gas-phase ion-pair formation e⁻ + SiMe3(CF3) → SiMe2(CF3)⁺ + CH3⁻ + e⁻ by r²SCAN-D4//ωB97X-D3(BJ) (remark: not checked against measurements) → thermochemical threshold energy at 0 K 11.15 eV
clean Cu(111) surface versus an a-SiO2 surface with 4.1 OH groups per nm², initial uptake of tetrakis(ethylmethylamido)hafnium after the inhibitor 3-hexyne (100 Pa; a layer with a one-molecule gap in each cell wherever it stays), P_prec = 10 Pa by transition-state theory on r²SCAN+rVV10 (no better than guessing on published processes) (remark: this method missed its lab check on sticking probabilities; first steps on ideal surfaces, not a film's selectivity; one patch of a glass that a learned potential made; the slab has a lower form; this approach missed its lab check on selectivity; uptake on Cu(111) is rough; uptake on SiO2 may be too high) → log10 of the uptake rate on Cu(111) over that on SiO2 (250 °C) -9.0, log10 of the uptake rate on Cu(111) over that on SiO2 (350 °C) -8.8
wurtzite zinc oxide (space group P63mc, no. 186), Zn vacancy (VZn), spin-polarized, total moment 2 μB at charge state 0 and 1 μB at charge state -1 by DD-r²SCAN + one-dimensional multiphonon theory with HSE06 coupling (remark: the carrier changes its orbital on the way; from an extrapolated curve; such values missed their lab check badly, and real capture can be far faster) → direct multiphonon capture cross-section at 300 K (electron capture at charge 0) 2.3e-20 cm²
transfer of one hydrogen atom from CH3CH2OH* to the surface, leaving CH3CH2O*, on Ru(0001) initially covered with 1.9 Cp rings/nm², 1.59 nm² surface supercell by harmonic transition-state theory on optB88-vdW//rev-vdW-DF2 (remark: the same calculation in rev-vdW-DF2 missed its lab check on clean surfaces' barriers) → log10 of the forward rate constant in s⁻¹ (200 °C) 9.0, log10 of the forward rate constant in s⁻¹ (300 °C) 9.7, log10 of the forward rate constant in s⁻¹ (400 °C) 10.2, log10 of the backward rate constant in s⁻¹ (300 °C, per site at unit coverages) 3.3
a regular O atom near the interface of amorphous Al2O3 on amorphous In3GaZn2O8, 3.2 Å into the amorphous Al2O3 from interface 2, total charge +1, reaction: O-H → H on another O, sought towards the channel's middle by r²SCAN + harmonic transition-state theory (remark: one path at one site in one model; the bonds that change differ from those named; only H's modes are counted, with one too many at the saddle; no tunnelling; not checked against measurements) → kinetic isotope effect on the forward rate, hydrogen over deuterium (at 125 °C) 0.7, kinetic isotope effect on the forward rate, hydrogen over deuterium (at 400 °C) 0.8
β-Si3N4 (space group P63/m), Hf on Si's site next to O on N's site, charge -3, C1 but nearly Cs symmetry by HSE06 at r²SCAN's lattice → bond length O-Si (at the defect) 1.629 Å
AlTiN2 (space group I41/amd, no. 141), Mn diffusing by the vacancy mechanism, ordered alloy, substitutional on the N site, paired with a N vacancy by optB86b-vdW on r²SCAN geometries (remark: the same calculation in r2SCAN missed its lab check; a lower path may be missing) → activation energy of diffusion at a fixed vacancy concentration 2.29 eV
monoclinic hafnium oxide, B interstitial defect (B_{i}), spin-polarized, total moment 0 μB at charge state +1 and 1 μB at charge state 0 by HISS (remark: one charge is never the lowest (negative U); this method missed its lab check) → transition level above valence band (+1/0) 5.70 eV, transition level below conduction band (+1/0) 0.88 eV
α-ThSi2-type lanthanum disilicide, no grain boundaries, completely diffuse surface scattering, orientation average by RPBE + a Boltzmann size-effect model (remark: not checked against measurements; its bulk resistivity comes from a calculation that missed its lab check) → square-wire resistivity at 295 K (5 nm wide) 52.1 μΩ cm, square-wire resistivity at 295 K (10 nm wide) 38.2 μΩ cm, square-wire resistivity at 295 K (20 nm wide) 31.4 μΩ cm, square-wire resistivity at 295 K (50 nm wide) 27.5 μΩ cm
layered hexagonal phase of ZnO with a magnesium cation fraction of 50%, constrained to stay flat, film constrained in plane to the (0001) net of the wurtzite phase, equibiaxial strain +3%, alloy modeled by one Zn24Mg24O48 SQS by DFT-PBEsol (remark: not checked against measurements) → energy relative to the wurtzite film 33.6 meV per formula unit
clean Cu(111) surface, reaction RuO4 → RuO3* + O* at a full inhibitor layer of methanethiol (bound by MeSH → CH3S* + ½ H2; 6.1 per nm²), 1.48 nm² slab cell, gas phase at 10 Pa by transition-state theory on rev-vdW-DF2//r²SCAN+rVV10 (remark: not checked against measurements; the adsorbed precursor is ionized, so this holds only at about one per cell; with estimated vibrations) → log10 of the net rate per site in s⁻¹, ignoring competing reactions (150 °C) 1.5, log10 of the net rate per site in s⁻¹, ignoring competing reactions (250 °C) -1.1, log10 of the net rate per site in s⁻¹, ignoring competing reactions (350 °C) -2.9
clean W(110) surface, O atom (in C5MoO5; bonded to C, and to 2 W of the surface) of the adsorbed product of the step Mo(CO)6 → Mo(CO)5* + CO*, adsorbed at a surface density of 0.88 × 10¹⁴ per cm² by r²SCAN+rVV10 (remark: the product may have lower forms) → bond length O-C 1.39 Å, shortest bond length O-W (to the surface) 2.11 Å, longest bond length O-W (to the surface) 2.23 Å, height above the adsorbate-free surface's top heavy atom 1.7 Å
Ca–Pb pair (neutral atoms, isolated), μ < 0 if Pb is δ−, lowest-energy electronic solution found by scalar-relativistic r²SCAN → dipole moment (0.7 Å apart) -2.50 D, dipole moment (0.8 Å apart) -1.68 D, dipole moment (0.9 Å apart) -2.89 D, dipole moment (1 Å apart) -3.61 D, dipole moment (1.1 Å apart) -6.20 D, dipole moment (1.2 Å apart) -7.08 D
the Σ11 (113)[1-10] symmetric tilt grain boundary in fcc Ag by DFT-r2SCAN → shortest Ag-Ag distance 2.74 Å
ion-pair production in the gas phase (e + CHF=CH → C2H2⁺ + F⁻ + e), parent molecule: 2-fluorovinyl radical by PBE0-D3(BJ)//ωB97X-D3(BJ) (remark: not checked against measurements) → thermochemical threshold energy at 0 K 10.12 eV
gaseous AlH3(NMe3) by PBE0-D3(BJ) → dipole moment 5.13 D, HOMO energy -7.35 eV, calculated HOMO-LUMO gap 6.91 eV, zero-point energy 377.9 kJ/mol, standard entropy at 298 K 344 J/(mol K), harmonic wavenumber of the strongest infrared band 761 cm-1